{"formula": "wolframite InTaO4", "sg": "P2/c, No. 13", "xc": "SevenNet-0 (machine-learned potential)", "energy of formation [eV per atom]": -2.39}
{"formula": "CoCuIn3", "sg": "P3m1, No. 156", "xc": "DFT (PBEsol)", "energy of formation [eV per atom]": -0.02}
{"formula": "Y6Ir3Co2NiZn3", "sg": "Imm2", "xc": "DFT (r2SCAN)", "energy of formation [eV per atom]": -0.58}
{"formula": "Ni5GeS2", "sg": "I4/mmm, No. 139", "xc": "rVV10", "energy of formation [eV per atom]": -0.36}
{"formula": "Ce2Co3IrB4C2", "sg": "C222, No. 21", "xc": "DFT (r2SCAN)", "energy of formation [eV per atom]": -0.51}
{"formula": "BaSn2Te3", "sg": "Pmc2_1, No. 26", "xc": "DFT (r2SCAN)", "energy of formation [eV per atom]": -0.83}
{"formula": "ZrSOI2", "sg": "P-1, No. 2", "xc": "SevenNet-l3i5+D3(BJ) (machine-learned potential)", "energy of formation [eV per atom]": -1.36}
{"formula": "Ba3Mg2", "sg": "P4/mmm, No. 123", "xc": "DFT (r2SCAN)", "energy of formation [eV per atom]": -0.04}
{"formula": "Ag2CdSnS2Se2", "sg": "P1, No. 1", "xc": "PET-OMAD-S (machine-learned potential)", "energy of formation [eV per atom]": -0.29}
{"formula": "BaSrCu3O5", "sg": "Amm2, No. 38", "xc": "DFT (LDA)", "remark": "doubtful: it includes the strain energy of another functional's geometry", "energy of formation [eV per atom]": -1.77}
{"formula": "Mg2Zn5O7", "sg": "Immm, No. 71", "xc": "r²SCAN+rVV10", "remark": "doubtful: it includes the strain energy of another functional's geometry", "energy of formation [eV per atom]": -2.00}
{"formula": "Y3Rh2PdIn3", "sg": "P-62m, No. 189", "xc": "WC", "remark": "doubtful: it includes the strain energy of another functional's geometry", "energy of formation [eV per atom]": -0.79}